DFT results

monolayer In2SSe2 in the α-In2Se3 structure with atomic sequence S–In–Se–In–Se from bottom to top, the polar form is the one with its fourfold metal below, in a form with sixfold metals and the middle anion off-centre, on the polar form's lattice / r²SCAN+rVV10 (remark: not checked against measurements) / ΔE relative to the polar phase: -27.74 meV per 5-atom cell
reconstructed clean β-Si3N4(0001) surface after replacement of 0.7 N atoms per nm² with 3 Br each, lateral cell area of 1.50 nm² / HSE06//r²SCAN+rVV10 (remark: a rebuilt layer, which a real surface needn't reach) / surface-modification-induced change in vacuum level relative to the electrostatic potential at the slab center: 0.17 eV
monoclinic HfO2 (#14), In_Hf-La_Hf pair, charge -1, spin 1/2, about C1 symmetry, nucleus: Hf with 7 O at 2.01 to 2.34 Å, 2.17 Å from the atom with the most spin / DD-PBE0 on HSE06 geometries (remark: this charge is never the stable one) / net spin within the atom's Voronoi cell: -0.016 electrons
amorphous Ga-Zn oxide (Ga:Zn = 5:1), Zn atom (with a share of the trapped electrons; neighbours O at 2.00, 2.08 and 2.18 Å; nearest metal Ga at 2.51 Å; 2.6 Å from the defect) at interstitial H (charge -1; as a hydroxyl; nearest metals Ga at 2.4 Å, Ga at 2.6 Å, Zn at 2.6 Å, Ga at 2.7 Å and Zn at 2.9 Å) / DFT (r2SCAN) (remark: not checked against measurements; a learned potential made the glass; metals trap two of the electrons; includes a lasting rearrangement of the glass; without the cell's charged background, about 0.2 eV higher per unit of positive charge; with the core hole its sign may differ) / Zn 1s binding energy shift without final-state effects, relative to the Zn average in the defect-free film: 1.30 eV / initial-state Zn 1s core-level binding energy shift relative to the same atom in the defect-free structure: 0.90 eV
reaction Ru(cymene)(chd)* + O* → Ru(chd)* + cyclo[C(CH(CH3)2)CHCHC(CH3)(O)CHCH]* on Ru(10-11), chd: 1,3-cyclohexadiene, cymene: p-cymene / harmonic transition-state theory on optB88-vdW//rev-vdW-DF2 (remark: the same calculation in rev-vdW-DF2 missed its lab check on barriers; an adsorbate's ring lies on the surface, and has nearly left its metal; the path may rise further; only an estimate, as no saddle converged) / log10(k_rev/s⁻¹) at 300 °C, per site at unit coverages: -19.7
α-cristobalite SiO2(101) with 4.9 single silanols per nm², band of the Hf-O stretch of O bonded to Hf and Sn (one mode per cell) at the reacting site after the step Sn-O-H* + HfCl4 → Sn-O-HfCl3* + HCl (earlier: SnCl4 binds at O-H and loses Cl as HCl, then H2O replaces the grafted group's Cl with OH, releasing HCl (three times)), 1.6 nm² cell / DFT (PBEsol) (remark: not checked against measurements; the product may have lower forms; less sure, as it couples to atoms that were held; rough, from few k-points) / in-plane IR intensity per cell (x + y): 40 km/mol
perovskite BaZrO3 with 1 Ce for Zr in 8 formula units, stress-free, space group R-3, pseudocubic axes a ≤ b ≤ c, single domain at 0 K and fixed strain / DFT (PBEsol) (remark: the same calculation in r2SCAN+rVV10 missed its lab check) / lowest principal value of the static dielectric constant κ: 49.8 / middle principal value of the diagonalised static permittivity tensor: 49.8 / max. principal static k-value: 72.0
Al(CH3CH(CH2)CH3)F adsorbed on Al-terminated D023-ZrAl3(110) / rev-vdW-DF2 / closest Al(ads)–Zr(surf) contact: 2.81 Å / shortest Al(adsorbate)–Al(surface) bond length: 2.85 Å / closest F(ads)–Al(surf) contact: 1.87 Å / Al–C bond length in the adsorbate: 1.99 Å / longest intra-adsorbate C-C bond length: 1.54 Å / Al–F bond length in the adsorbate: 1.88 Å
a-In-Ga-O (cation ratio In:Ga = 2:1), In atom (bonded to 6 O and 1 H; to 6 O without the defect; 2.27 Å from the defect) at interstitial H (charge -1; as H on metal; nearest metals In at 1.8 Å, In at 2.3 Å, Ga at 2.5 Å, In at 3.2 Å and Ga at 3.5 Å) / DFT (r2SCAN) (remark: not checked against measurements; a learned potential made the glass; usually not the lowest form at this charge; without the cell's charged background, about 0.2 eV higher per unit of positive charge; with the core hole its sign may differ) / In 1s binding energy shift without final-state effects, relative to the In average in the defect-free film: 0.02 eV / initial-state In 1s core-level binding energy shift relative to the same atom in the defect-free structure: 0.01 eV
reaction Mo((CH3)3CN)2(N(CH3)2)2* + H* → Mo((CH3)3CN)2(N(CH3)2)* + HN(CH3)2* on Mo/Si-terminated tetragonal MoSi2(110) / RPBE//rev-vdW-DF2 / ΔE‡ from the separately adsorbed reactants: 0.80 eV
Si (#227), 30° Shockley partial dislocation with an Zr interstitial, Burgers vector 1/6⟨112⟩, line along ⟨110⟩, glide plane (111), core structure: glide set, with its core atoms paired along the line, one defect per 15.4 Å of line / DFT (r2SCAN) (remark: this method missed its lab check) / Eb to the dislocation (Eb > 0 attractive), EF − E_VBM = 0.14 eV: 0.79 eV / Eb to the dislocation (Eb > 0 attractive), EF − E_VBM = 0.73 eV: 0.96 eV
near-interface C dangling bond backed by three Si, Al2O3 on 4H-SiC(0001), 0.9 Å into the 4H-SiC from interface 2, the C face, (000-1), of 4H-SiC against Al2O3, total charge 0, reaction: C-H → bare C + H on a nearby anion / r²SCAN + transition-state theory with a kT/h prefactor (remark: one path at one site in one model; a higher saddle may be missing; the same calculation in HSE06 missed its lab check) / order of magnitude, log10(k/s⁻¹), of the forward rate with zero-point vibrational energy correction at 125 °C: -36.6 / order of magnitude, log10(k/s⁻¹), of the forward rate with zero-point vibrational energy correction at 400 °C: -16.1 / log10 of the reverse-reaction rate per second with zero-point vibrational energy correction, 125 °C: 2.1 / log10 of the reverse-reaction rate per second with zero-point vibrational energy correction, 400 °C: 6.8
glassy Na2Si2O5, one Ar atom, at one cell's bottleneck, in a ring of 2 Na, 4 Si and 6 O atoms, centred 2.13 Å from the nearest atom of the undisturbed glass, closest contact Ar to Na 2.53 Å / r²SCAN+rVV10 (remark: not checked against measurements; a learned potential made the glass; bonds of the glass change) / Ea for permeation (highest transition state on the easiest route through the glass vs. the free gas): 1.65 eV / Ea for diffusion (highest transition state on the easiest route through the glass vs. the most stable site): 1.38 eV / zero-point vibrational energy correction to the permeation barrier height: 0.03 eV
ligand exchange [Zr(OH)4(H2O)2] + C5H9NO2 → [Zr(C5H8NO2)(OH)3(H2O)] + 2 H2O in water, ligand, in any protonation state: L-prolinate / r²SCAN-D4/SMD//B3LYP-D4 with no outer waters (remark: not checked against measurements, and ωB97M-V/SMD's mean absolute error on binding constants is 9.3 log units) / log_10 K (25 °C): 3.7
Rh(CH2CHCH2)3* dissociation to Rh(CH2CHCH2)2(CH2CHCH)* + H* on NH/Rh(211) with 7.9 NH species/nm², simulation cell of 1.78 nm² in the surface plane / RPBE//rev-vdW-DF2 (remark: an adsorbed state may be short-lived; the layer rearranges into a higher form than its reference, and a lower one may exist; the barrier may be too low, as DFT didn't follow the whole path; the reactant is unbound in this method, so this means little) / transition-state energy relative to the adsorbed reactant: 1.38 eV
Nb/InP(110) (single adatom, bare surface) / r²SCAN+rVV10 / adatom–P bond length (shortest) at the lowest-barrier diffusion transition state: 2.48 Å / adatom height at the transition state of the easiest hop, relative to the clean surface's outermost atom: -0.03 Å / Bader charge at the transition state of the lowest-barrier hop: 0.96 e / magnitude of the adatom's Hirshfeld magnetic moment (spin only) at the easiest hop's transition state: 2.30 μB